DFT results

[DFT-r2SCAN] GaAgFr₂F₆ (Fm3̄m), Cd substitutional on Ga, substituted fraction x = 1/4: ΔE_sub = 3.13 eV
[r2SCAN+SOC] La4PdAg3 (P4/mmm), Cd substituting for Pd, 1 in 4 (remark: doubtful: it includes the strain energy of another functional's geometry): ΔE_sub = 0.82 eV
[DFT-HSE06] RhCu2In (P4/mmm), Hg substituting for In, 1 in 8: ΔE_sub = 0.81 eV
[DFT-PBEsol] Mo₃Ta₃CN₃ (P4mm), vanadium substitutional on Mo (next to 2 N), substituted fraction x = 1/12: ΔE_sub = -0.31 eV
[mBEEF] Cs2LiAlCl6 (Fm-3m), Si substituting for Al, 1 in 4 (remark: doubtful: it includes the strain energy of another functional's geometry): ΔE_sub = 3.98 eV
[DFT-r2SCAN] zinc-blende MgSe (F4̄3m), Ti substitutional on Mg, substituted fraction x = 1/27: ΔE_sub = 1.39 eV
[PET-MAD-S 1.6 (machine-learned potential)] TiNi3Si8 (C2/m), As substituting for Si (site 2 of 4), 1 in 24: ΔE_sub = 1.02 eV
[DFT-HSE06] Co4InSe8 (F-43m), Bi substituting for In, 1 in 4: ΔE_sub = 1.49 eV
[DFT-PBEsol] BaSb₂P (C2/m), K substitutional on Ba, substituted fraction x = 1/8: ΔE_sub = 1.69 eV
[DFT-r2SCAN] AlNi₄La₂P₃ (P4̄m2), Ga substitutional on Al, substituted fraction x = 1/4: ΔE_sub = 0.02 eV
[SevenNet-l3i5 (machine-learned potential)] Ni₉Mn₂Sb (P4/mmm), Si substitutional on Sb, substituted fraction x = 1/4: ΔE_sub = -1.12 eV
[PET-OMAD-S+D3(BJ) (machine-learned potential)] SnAg₃Y₃Se₈ (R3̄m), Cd substitutional on Ag, substituted fraction x = 1/6: ΔE_sub = -0.81 eV
[r2SCAN+SOC] AsP, Zn substitutional on As in a sheet, substituted fraction x = 1/16 (remark: doubtful: it includes the strain energy of another functional's geometry): ΔE_sub = 1.03 eV
[DFT-r2SCAN] AlIn₃Sc₂N₆ (P2/m), Pb substitutional on In (site 1 of 2), substituted fraction x = 1/6: ΔE_sub = 2.44 eV
[mBEEF] L10 PtNi (P4/mmm), Ge substitutional on Pt, substituted fraction x = 1/16 (remark: doubtful: it includes the strain energy of another functional's geometry): ΔE_sub = -1.71 eV
[optB88-vdW] Ag₇Au₄ (P6̄m2), Pt substitutional on Au (11-fold site), substituted fraction x = 1/16 (remark: doubtful: it includes the strain energy of another functional's geometry): ΔE_sub = 0.14 eV
[SOGGA11] Ti₅Si₃ (P6₃/mcm), Co substitutional on Si, substituted fraction x = 1/12 (remark: doubtful): ΔE_sub = 1.55 eV
[r2SCAN+D4] Cd₂BaCs₂Se₄ (C2/m), S substitutional on Se (3-fold site), substituted fraction x = 1/12 (remark: doubtful: it includes the strain energy of another functional's geometry): ΔE_sub = -0.07 eV
[WC] SrPt3P (C2/m), Al substituting for Pt (12-fold site), 1 in 18 (remark: doubtful: it includes the strain energy of another functional's geometry): ΔE_sub = -0.12 eV
[DFT-PBEsol] AlNi₄Fe₃ (C2/m), Ga substitutional on Al, substituted fraction x = 1/4: ΔE_sub = 0.38 eV
[DFT-PBEsol] Al₆MoTi (P4/mmm), Ge substitutional on Al (next to 8 Al and 4 Ti), substituted fraction x = 1/24: ΔE_sub = -0.01 eV
[DFT (LDA)] Sn₆Au₂NiPd₆ (P3m1), In substitutional on Sn (site 4 of 6), substituted fraction x = 1/18 (remark: doubtful: it includes the strain energy of another functional's geometry): ΔE_sub = -0.09 eV
[DFT-HSE06] Al₄FeLa (Pmma), Cd substitutional on Al (next to 6 Al, 2 Fe and 4 La), substituted fraction x = 1/16: ΔE_sub = 0.89 eV
[DFT-r2SCAN] AuNa₃O₂ (P4₂/mnm), Mn substitutional on Au, substituted fraction x = 1/8: ΔE_sub = -0.97 eV